Calculated properties

| Compound | Case | Functional | Remark | Ge 2p core-level shift (CLS) referenced to the same atom in the defect-free cell [eV] |
|---|---|---|---|---|
| nitrided GeO2/Ge(001) | Ge atom (bonded to 1 F at 1.75 Å and 3 Ge at 2.40 to 2.44 Å; bonded to the added F; 1.1 Å into the Ge from the interface) at a Ge dangling bond (backed by three Ge) with added F (charge 0; 0.7 Å into the Ge from the interface) in a stack | HSE06 ΔSCF | atoms' shifts narrowly missed their lab check; one small model of the interface | 0.66 |